First-principles data

## NH₃(ads) on bare monoclinic-phase ZrO₂(1̄11), coverage 0.75 × 10¹⁴ cm⁻², molecular state
r2SCAN+rVV10 results
net QTAIM charge of the adsorbate: 0.07 e
vacuum-level change caused by the adsorbate: -0.56 eV

## amorphous In-Ga-Zn-O (In:Ga:Zn = 4:2:3), O atom (neighbours Ga at 1.87 Å (which has 4 O), In at 2.13 Å (4 O), In at 2.28 Å (6 O), In at 2.40 Å (6 O); H at 2.15 Å; 2.15 Å from the defect) at an O vacancy holding one H (charge -1; as H on metal; the missing O was bonded to 2 In and 2 Ga; nearest metals In at 1.5 Å, Zn at 1.7 Å, In at 2.3 Å, Ga at 2.8 Å and Ga at 3.7 Å)
HSE06 ΔSCF on r2SCAN geometries results
remark: not checked against measurements; a learned potential made the glass; metals trap two of the electrons, and in HSE06 such forms are almost never as stable as charge +1; without the cell's charged background, about 0.2 eV higher per unit of positive charge
O 1s binding energy relative to the average for oxygen in the defect-free film: -0.19 eV

## amorphous TiO₂ with 4.1 OH per square nanometre, following O-H* + MoO₂Cl₂ → O-MoO₂Cl* + HCl, H2 adsorbed, 1.46 nm² periodic slab model
transition-state theory on r2SCAN+rVV10 results
remark: not checked against measurements; one patch of a glass that a learned potential made; the precursor's own reaction is doubtful
log10 of the attempt frequency for molecular desorption in s⁻¹ at 250 °C: 11.9
log10(k_des/s⁻¹) for molecular desorption at 150 °C: 12.5
log10(k_des/s⁻¹) for molecular desorption at 250 °C: 12.4
log10(k_des/s⁻¹) for molecular desorption at 350 °C: 12.3
log10(k_des/s⁻¹) for molecular desorption at 450 °C: 12.2

## OH-terminated amorphous SiO₂ (4.1 OH nm⁻²), MoCl5 adsorbed on a full inhibitor layer of dichlorodimethylsilane (bound by SiMe2Cl2 + H* → SiC2H6Cl* + HCl; 2.8 per nm²), less one molecule per cell,, 1.45 nm² periodic slab model
rev-vdW-DF2//r2SCAN+rVV10 results
remark: not checked against measurements; one patch of a glass that a learned potential made; the slab has a lower form
adsorption energy for molecular (undissociated) adsorption, negative if favorable: -0.58 eV

## monoclinic HfO2 [P21/c], Sn on Hf's site, in its lowest form at each charge
HSEsol results
remark: the supercell may bias an open shell's anisotropy; not checked against measurements
lowest eigenvalue of the elastic dipole tensor in charge state +1, with the Fermi level at the VBM (positive for lattice expansion): -2.0 eV
elastic dipole P_mid (intermediate eigenvalue, positive for outward expansion of the crystal), charge +1, E_F = VBM: 1.3 eV
highest elastic dipole principal value for the defect with charge +1, Fermi level at the top of the valence band (expansion positive): 2.3 eV

## free-standing pristine monolayer h-BN, in a periodic sheet of 72 atoms
r2SCAN+rVV10 results
net spin magnetic moment μ_s: 0.00 μB
radius of the widest straight channel through the sheet (to the nuclei): 1.44 Å
out-of-plane buckling: 0.01 Å

## gaseous CBrI3, name: bromotriiodomethane
B2GP-PLYP-D3(BJ)//ωB97X-D3(BJ) results
IP_vert: 8.93 eV

## Co [P63/mmc], randomly placed interstitial N atoms, 3.1 per 100 lattice sites, begun with parallel moments
DFT-PBEsol results
g(E_F), electronic density of states per atom at the Fermi level: 0.87 states/(eV atom)

## amorphous In-Ga-Zn-O (In:Ga:Zn = 1:3:6), Ga atom (bonded to 4 O at 1.83 to 1.86 Å), defect-free, melt-quenched sample 4
LAK on r2SCAN geometries results
remark: such values missed their lab check; a learned potential made the glass
⁷¹Ga NMR quadrupolar coupling parameter C_Q: 17.8 MHz

## underdense amorphous InGaZnO₄ of density 5.53 g/cm³, Zn atom (bonded to 4 O at 1.84 to 2.15 Å), defect-free, melt-quenched sample 3
LAK on r2SCAN geometries results
remark: such values missed their lab check; a learned potential made the glass
⁶⁷Zn quadrupolar coupling constant C_Q: -35.9 MHz

## gaseous AlH(SH)⁺, singlet, cation of: hydrido(sulfanyl)aluminium
ωB97X-D3(BJ) results
harmonic vibrational frequency of mode 1 of 6 (ascending order): 376 cm-1
harmonic vibrational frequency of mode 2 of 6 (ascending order): 407 cm-1
harmonic vibrational frequency of mode 3 of 6 (ascending order): 578 cm-1
harmonic vibrational frequency of mode 4 of 6 (ascending order): 685 cm-1
harmonic vibrational frequency of mode 5 of 6 (ascending order): 2100 cm-1
harmonic vibrational frequency of mode 6 of 6 (ascending order): 2681 cm-1

## amorphous MoO₃ with 4.1 OH/nm² (model of the native oxide on Mo), H2O adsorbed on a full inhibitor layer of aniline (bound by aniline + OH* → C6H6N* + H2O; 2.7 per nm²), 1.46 nm² periodic slab model
r2SCAN+rVV10 results
remark: this method missed its lab check on layers' densities and losses; one patch of a glass that a learned potential made
adsorption energy for molecular (undissociated) adsorption, negative if favorable: -0.63 eV

## SiCl3CH3 adsorbed on Cu(111)
rev-vdW-DF2 results
remark: this method missed its lab check
surface binding energy of the adsorbate, E_b (negative if bound): -0.41 eV
E_form using CH₄, SiH₄, HCl and H₂ gases as references: -2.79 eV

## intact N₂ molecule in the interstitial space of amorphous In–Ga–Zn oxide (In/Ga/Zn = 1/1/4), cavity-adjacent site, molecular η¹-N₂ when q = 0, terminal N not metal-coordinated, bound N at r(Zn–N) = 2.30 Å, E_C − E_F = 0, relative to N₂(g)
DFT-HSE06 results
remark: a learned potential made the glass; not checked against measurements; without dispersion; one site in one model
ΔE_f (charge 0): 0.99 eV

## a free-standing (010) film of 5 cation layers cut from non-polar orthorhombic (Pbcn) Hf0.5Zr0.5O2, indexed on a 4.9 × 5.7 × 5.2 Å cell, Hf and Zr in alternate planes, bare
one-shot HSE06 on r2SCAN+rVV10 orbitals and geometries results
remark: not checked against measurements; the k-mesh can miss a band edge
E_vac − E_VBM at the surface with the higher E_vac: 8.02 eV
ionization energy of the surface with the lower vacuum level: 7.80 eV
electron affinity (EA) at the higher-vacuum-level face: 2.57 eV
electron affinity of the surface with the lower vacuum level: 2.34 eV
calculated bandgap (counting any surface states): 5.45 eV

## NiSi(010) (clean surface, Pnma indexing, b = shortest axis), O atom (bonded to H and C, and to Ni of the surface) of intact adsorbed EtCOOH, surface coverage 0.89 nm⁻²
r2SCAN on r2SCAN+rVV10 geometries results
remark: the thin slab distorts; the surface is metastable, as it has a lower form; at best metastable, as a reacted form is lower; a bond of the surface opens
ground-state Bader charge of O: -1.17 e
q_Bader(O) with the core hole (hole charge included): -1.07 e
Bader electrons gained by the adsorbate upon core-hole creation (overestimates the charge transfer): 0.52

## Nb₄BaO₆ [P4/mmm, tetragonal], r2SCAN-optimized geometry
DFT-PBEsol results
average carrier speed at the Fermi level: 5.07 ×10⁵ m/s

## wurtzite GaN with Ca on 12.5% of the cation sites and Sn on 12.5% of the cation sites, stress-free, one quasi-random Ga36Ca6Sn6N48 cell
DFT-PBEsol results
remark: the same calculation in r2SCAN+rVV10 missed its lab check; the gap is narrow, which makes responses unsure
ε_∞,⊥: 6.57
ε_∞ parallel to c: 6.82

## the gas-phase dissociation Rh(acac)(chd) → Rh(acac) + chd, acac: acetylacetonato, chd: 1,3-cyclohexadiene
PBE0-D3(BJ)//ωB97X-D3(BJ) results
remark: not checked against measurements; a ground state's spin is unsure
bond cleavage energy at 0 K: 3.19 eV

## gas-phase reaction Se(NEtMe)2 → Se(NHMe)(NEtMe) + C2H4
CCSD(T)//PBE0-D3(BJ) results
remark: not checked against measurements
enthalpy of activation at 298 K (one step): 264.1 kJ mol⁻¹

## coincidence interface of Rh(111) with β-Si3N4(0001), 25:3 surface unit cells, twist angle 30°, in-plane strain in Si₃N₄ of 2% and 2%
RPBE results
remark: not checked against measurements; an idealized interface
work of cleavage in Rh, interfacial layer retained at the interface: 3.11 J/m^2

## HfO₂:Ce (Pca2₁, Ce on 6.25% of cation sites), coherent with the (111) plane of the polar phase at 0% biaxial strain, in its own most stable orientation, one SQS supercell (Hf₃₀Ce₂O₆₄)
DFT-PBEsol results
remark: not checked against measurements
calculated bandgap (counting any defect levels): 2.09 eV

## solid Al(C14H22N5)(Me)2 (C14H22N5 has SMILES Cc1cc(C)n(CC[N-]CCn2nc(C)cc2C)n1), molecular crystal in the P21/c structure, primitive cell of 4 formula units
PBE0-D4//rev-vdW-DF2 results
remark: the same calculation in rev-vdW-DF2 missed its lab check on differences between like compounds
static sublimation energy without vibrational contributions: 128.7 kJ mol⁻¹
sublimation enthalpy at 298 K from the static energy with a −2RT correction: 123.7 kJ mol⁻¹
D4 dispersion contribution to the static sublimation energy: 121.9 kJ mol⁻¹

## isolated Mo adatom on Ta(110)
DFT-PBEsol results
remark: the same calculation in r2SCAN+rVV10 missed its lab check on metal adatoms
atomic adsorption energy with respect to the isolated atom (negative means binding): -5.882 eV

## interstitial F in amorphous In-Ga-Zn-O with an In:Ga:Zn atomic ratio of 3:1:2, site of a twofold-coordinated fluoride anion at charge -1, F–Zn and F–In distances of 2.06 and 2.11 Å respectively, Fermi energy at the conduction band edge, with respect to ½F₂
DFT-r2SCAN results
remark: a learned potential made the glass; not checked against measurements; one site in one model; includes a lasting rearrangement of the glass
ΔE_f (charge -1): -2.62 eV

## Pt(111) with 0.9 F per nm² on its terrace, etch step *PtF + *F → PtF2(g) (the Pt is an adatom, and takes F from the terrace), 1.07 nm² cell
RPBE//r2SCAN+rVV10 results
remark: not checked against measurements; its electronic state is in doubt; the open-shell product is less sure
ΔE_rxn (to separated products): 1.71 eV
product desorption energy from the most stable adsorption geometry found: 1.48 eV

## an isolated pair of neutral Zn and Ta atoms, lowest electronic state found, head-on collision, by centre-of-mass energy
scalar-relativistic CCSD(T) results
remark: not checked against measurements
distance of closest approach r_0 at E = 300 eV: 0.868 angstrom

## gas-phase dissociative electron attachment e⁻ + HfF4(SMe2) → HfF4⁻ + Me2S
PBE0-D3(BJ)//ωB97X-D3(BJ) results
remark: not checked against measurements
0 K thermochemical limit for the reaction: 0.34 eV

## vacancy-compensated Er-doped Pca2₁ Hf₀.₅Zr₀.₅O₂, Er on 6.25% of cation sites and vacancies on 1.56% of O sites, (111) epitaxial film, +2% biaxial strain, alloy modeled by one Hf₁₅Zr₁₅Er₂O₆₃ SQS
DFT-PBEsol results
remark: not checked against measurements
one third of the trace of the static dielectric tensor at fixed strain: 27.7
film k value (static, out-of-plane, fixed strain): 26.1
mean high-frequency relative permittivity: 5.24
ε_aa(0) at fixed strain, a being the long axis: 22.5
ε_22(0), electronic plus ionic, at fixed strain: 29.3
static k value along the polar c axis at fixed strain: 31.3

## initially adsorbate-free β-Si₃N₄(0001) surface in a rearranged configuration, with N atoms replaced at an areal density of 2.0 nm⁻², each by 3 F, reaction N(surface) + 3/2 F2(g) → 3 F(surface) + 1/2 N2(g), in-plane supercell area: 1.50 nm2
rev-vdW-DF2//r2SCAN+rVV10 results
remark: not checked against measurements; a rebuilt layer, which a real surface needn't reach; its edge-sharing tetrahedra may be unusually reactive
coverage-averaged reaction energy, 0 → this coverage: -15.71 eV

## gas-phase electron-impact dissociative ionization e + Ru(O)H → RuH⁺ + O + 2e
CCSD(T)//ωB97X-D3(BJ) results
remark: not checked against measurements; a large triples correction; a ground state's spin is unsure
0 K thermochemical limit for the reaction: 13.14 eV

## amorphous gallium zinc oxide with an atomic Ga:Zn ratio of 1:2, O atom (bonded to 2 Ga and 1 Zn; 3.35 Å from the defect) at interstitial H (charge -1; as H on metal; nearest metals Zn at 1.6 Å, Zn at 1.8 Å, Zn at 2.8 Å, Zn at 3.2 Å and Ga at 3.3 Å)
HSE06 on r2SCAN geometries results
remark: such values missed their lab check; a learned potential made the glass; usually not the lowest form at this charge; includes a lasting rearrangement of the glass
NQCC C_Q for ¹⁷O: 5.62 MHz